{"formula": "H-terminated Si(001)-(2×1)", "case": "reaction Ga(CH3)3(g) + H* → Ga(CH3)2* + CH4(g) (exchange with a surface group; the two bonds swap partners) at a surface Si atom, A_cell = 2.36 nm²", "xc": "HSE06-D3(BJ)//r2SCAN+rVV10 with a ωB97M-V cluster correction", "remark": "not checked against measurements", "adsorption energy before reaction (negative if bound) [eV]": -0.49, "reaction energy (from the separated reactants to the separated products) [eV]": -0.92, "reaction energy (from the separated reactants to the adsorbed products, before desorption) [eV]": -1.10, "desorption energy of the gaseous product [eV]": 0.18}
{"formula": "hydroxylated rutile SnO2(110) (4.7 terminal OH nm⁻², 4.7 bridging OH nm⁻²)", "case": "reaction O-H* + InEt3 → O-InEt2* + C2H6 (first ligand exchange), in-plane supercell area 1.29 nm²", "xc": "RPBE//r2SCAN+rVV10", "remark": "not checked against measurements; other bonds change too; sensitive to the slab's thickness", "adsorption energy before reaction (negative if bound) [eV]": 0.71, "reaction energy (from the separated reactants to the separated products) [eV]": -1.08, "reaction energy (from the separated reactants to the adsorbed products, before desorption) [eV]": -0.88, "desorption energy of the gaseous product [eV]": -0.20}
{"formula": "Cl-terminated Si(001)-(2×1)", "case": "reaction PH3(g) + Cl* → PH2* + HCl(g) (exchange with a surface group; the two bonds swap partners) at a surface Ge atom next to Ge, in-plane supercell area 2.36 nm²", "xc": "ωB97M-V//r2SCAN+rVV10", "remark": "not checked against measurements", "adsorption energy before reaction (negative if bound) [eV]": -0.15, "reaction energy (from the separated reactants to the separated products) [eV]": 0.14, "reaction energy (from the separated reactants to the adsorbed products, before desorption) [eV]": 0.39}
{"formula": "β-Si3N4(0001) with 6.0 NH2 and 6.0 NH per nm²", "case": "reaction N-H* + SiMe3(NC4H8) → N-SiMe3* + pyrrolidine (first ligand exchange), 1.50 nm² cell", "xc": "rev-vdW-DF2//r2SCAN+rVV10", "remark": "not checked against measurements", "adsorption energy before reaction (negative if bound) [eV]": -0.56, "reaction energy (from the separated reactants to the separated products) [eV]": -0.24, "reaction energy (from the separated reactants to the adsorbed products, before desorption) [eV]": -0.59, "desorption energy of the gaseous product [eV]": 0.35}
{"formula": "hydroxylated wurtzite ZnO(0001), with 5.6 bridging OH per nm²", "case": "reaction O-ZnEt* + N2O → O-Zn(OEt)* + N2 (oxidant's insertion; following O-H* + ZnEt2 → O-ZnEt* + C2H6; the grafted Zn is bonded to one O and one OH of the surface), 1.08 nm² cell", "xc": "r2SCAN+rVV10", "remark": "not checked against measurements; the polar slab has an unscreened field", "adsorption energy before reaction (negative if bound) [eV]": -0.38, "reaction energy (from the separated reactants to the separated products) [eV]": -2.72, "reaction energy (from the separated reactants to the adsorbed products, before desorption) [eV]": -2.91, "desorption energy of the gaseous product [eV]": 0.20}
{"formula": "OH-terminated SiO2(101) (α-cristobalite, single silanols, 4.9 OH nm⁻²)", "case": "etch step (*O)3Si(SH) + HCl(g) → (*O)3SiCl + H2S(g) (HCl replacing SH), A_cell = 1.63 nm²", "xc": "r2SCAN+rVV10", "remark": "not checked against measurements", "adsorption energy before reaction (negative if bound) [eV]": -0.37, "reaction energy (from the separated reactants to the separated products) [eV]": -0.26, "reaction energy (from the separated reactants to the adsorbed products, before desorption) [eV]": -0.70, "desorption energy of the gaseous product [eV]": 0.44}
{"formula": "monoclinic HfO2(-111) ALD starting surface with 2.3 terminal hydroxyls and 2.3 bridging hydroxyls (OH) per nm²", "case": "reaction O-Hf(C5H5)(NMe2)2* + O3 → O-Hf(NMe2)2(C5H5O3)* (oxidant's insertion; following O-H* + HfCp(NMe2)3 → O-Hf(C5H5)(NMe2)2* + HNMe2; the grafted Hf is bonded to two O of the surface), in-plane supercell area 1.31 nm²", "xc": "r2SCAN+rVV10", "remark": "not checked against measurements", "adsorption energy before reaction (negative if bound) [eV]": -0.30, "reaction energy (from the separated reactants to the product) [eV]": -1.19}
{"formula": "bare Mo(110)", "case": "etch step CHF3(g) → CHF2 (on 3 Mo) + F (on 3 Mo) (CHF3 breaking its C-F bond), 1.12 nm² cell", "xc": "rev-vdW-DF2//r2SCAN+rVV10", "remark": "not checked against measurements", "adsorption energy before reaction (negative if bound) [eV]": -0.15, "reaction energy (from the separated reactants to the product) [eV]": -1.77}
{"formula": "zinc-blende ZnS(110), with one H2S for each top Zn, a third of them split into SH and H", "case": "reaction S-H* + SiMe3(NMe2) → S-SiMe3* + HNMe2 (first ligand exchange), in-plane supercell area 1.22 nm²", "xc": "r2SCAN+rVV10", "remark": "not checked against measurements; the reference surface relaxed to a lower form", "adsorption energy before reaction (negative if bound) [eV]": -0.44, "reaction energy (from the separated reactants to the separated products) [eV]": 1.31, "reaction energy (from the separated reactants to the separated products, at the best site found) [eV]": -0.45, "reaction energy (from the separated reactants to the adsorbed products, before desorption) [eV]": 0.87, "desorption energy of the gaseous product [eV]": 0.44}
{"formula": "bare titanium (0001) facet", "case": "etch step NF3(g) → 3 F (each on 3 Ti) + N (on 3 Ti) (NF3 breaking its N-F bond), 1.19 nm² slab cell", "xc": "r2SCAN+rVV10", "remark": "not checked against measurements; r2SCAN+rVV10's magnetism here may be an artefact", "adsorption energy before reaction (negative if bound) [eV]": -0.29, "reaction energy (from the separated reactants to the product) [eV]": -17.82}
{"formula": "α-Al2O3(0001), hydroxylated, 15.3 bridging OH groups/nm²", "case": "reaction OH* + EtSH → SEt* + H2O (surface group's replacement), in-plane supercell area 1.37 nm²", "xc": "rev-vdW-DF2//r2SCAN+rVV10", "remark": "not checked against measurements", "adsorption energy before reaction (negative if bound) [eV]": -0.48, "reaction energy (from the separated reactants to the separated products, at the best site found) [eV]": 1.11}
{"formula": "clean m-ZrO2(-111)", "case": "etch step *ZrBr + HBr(g) → *ZrBr-Br + H (on 1 O) (HBr splitting its H-Br bond; once the site has reacted with 1 HBr), 1.33 nm² slab cell", "xc": "RPBE//r2SCAN+rVV10", "remark": "not checked against measurements", "adsorption energy before reaction (negative if bound) [eV]": -0.18}